Simulation summary

| Formula | Case | Functional | Remark | Result |
|---|---|---|---|---|
| C on O's site with added H near the interface of amorphous HfO2 on amorphous InGaZnO4 | 6.7 Å into the amorphous InGaZnO4 from interface 1 | r2SCAN meta-GGA | one site in one model; a nearby site is lower; a lower state of another sort isn't counted; includes a wider rearrangement of the stack; the passivant doesn't stay bonded at the defect; an unsure charge correction; its depth differs with its charge; not checked against measurements | Eb(H) at constant q = +3 (vs. free H atom, Eb > 0 means bound) 4.33 eV |
| a Si dangling bond (backed by two C and one O) with added H near the interface of SiO2 on 3C-SiC(001) | 0.8 Å into the 3C-SiC from interface 2 | r2SCAN meta-GGA | one site in one model; a lower structure may be missing; the same calculation in HSE06 missed its lab check | Eb(H) at constant q = 0 (vs. free H atom, Eb > 0 means bound) 3.39 eV; binding energy (positive if bound) relative to a free H atom (Fermi level at the VBM of 3C-SiC) 1.96 eV; binding energy (positive if bound) relative to a free H atom (Fermi level at mid-gap of 3C-SiC) 2.82 eV; binding energy (positive if bound) relative to a free H atom (Fermi level at the CBM of 3C-SiC) 3.39 eV |